First-principles data

With rev-vdW-DF2, we obtain for gaseous Ga(C7H9O2)3 (C7H9O2 has SMILES CC(=O)C1=C([O-])CCC1) (from the crystal with space group P21/c, 4 formula units per primitive cell, hypothetical packing copied from the Al analogue) a dipole moment of 0.52 D and a d_avg(Ga–O) of 1.985 Å.

With ωB97M-V without VV10//ωB97X-D3(BJ), we obtain for gaseous SnCl3Br (name: bromotrichlorotin) a dipole moment of 0.54 D.

Calculations on a free pair of neutral fluorine and potassium atoms (positive sign corresponds to δ+ on K, lowest electronic state obtained) with scalar-relativistic r2SCAN yield an electric dipole moment at an internuclear distance of 0.9 Å of -0.34 D, an electric dipole moment at an internuclear distance of 1 Å of -0.18 D, an electric dipole moment at an internuclear distance of 1.1 Å of -0.19 D, an electric dipole moment at an internuclear distance of 1.2 Å of -0.15 D, an electric dipole moment at an internuclear distance of 1.3 Å of 0.58 D and an electric dipole moment at an internuclear distance of 1.4 Å of 1.80 D.

With ωB97M-V without VV10//ωB97X-D3(BJ), we obtain for gaseous ZrMeF (name: fluoro(methyl)zirconium) (remark: a ground state's spin is unsure) a dipole moment of 2.13 D.

With ωB97M-V without VV10//ωB97X-D3(BJ), we obtain for gaseous ZnEt(SiMe3) (name: ethyl(trimethylsilyl)zinc) a dipole moment of 0.36 D.

Calculations on gaseous W(vinyl)Cl5 with PBE0-D3(BJ) yield a dipole moment of 2.26 D, an E_HOMO of -8.35 eV, a calculated E_LUMO − E_HOMO of 3.60 eV, a zero-point energy (ZPE) of 125.1 kJ mol⁻¹, a standard-state entropy at 298 K of 468 J/(mol K) and a harmonic vibrational frequency of the most intense IR band of 378 1/cm.

With scalar-relativistic r2SCAN, we obtain for a free pair of neutral ruthenium and tungsten atoms (positive sign corresponds to δ+ on W, lowest electronic state obtained) an electric dipole moment at an internuclear distance of 1.4 Å of 0.00 D, an electric dipole moment at an internuclear distance of 1.5 Å of 0.36 D, an electric dipole moment at an internuclear distance of 1.6 Å of 0.76 D, an electric dipole moment at an internuclear distance of 1.8 Å of -0.95 D and an electric dipole moment at an internuclear distance of 2 Å of -0.55 D.

With ωB97X-D3(BJ), we obtain for gaseous WH(O)(BH2O)Cl2 a dipole moment of 1.96 D.

With scalar-relativistic r2SCAN, we obtain for a free pair of neutral zirconium and lutetium atoms (positive sign corresponds to δ+ on Lu, lowest electronic state obtained) an electric dipole moment at an internuclear distance of 2.4 Å of -0.03 D.

Calculations on gaseous InH2Br with PBE0-D3(BJ) yield a dipole moment of 2.64 D, an E_HOMO of -7.82 eV, a calculated E_LUMO − E_HOMO of 5.78 eV, a zero-point energy (ZPE) of 32.7 kJ mol⁻¹, a standard-state entropy at 298 K of 288 J/(mol K) and a harmonic vibrational frequency of the most intense IR band of 1872 1/cm.

With ωB97M-V without VV10//ωB97X-D3(BJ), we obtain for gaseous Zr(OEt)3 (name: triethoxozirconium) a dipole moment of 0.40 D.

With rev-vdW-DF2, we obtain for gaseous C12H27S3Sb (SMILES CC(C)(C)[S][Sb]([S]C(C)(C)C)[S]C(C)(C)C) (from the crystal with space group P63, 2 formula units per primitive cell, an ordered model of a disordered crystal) a dipole moment of 3.36 D and a d_avg(Sb–S) of 2.453 Å.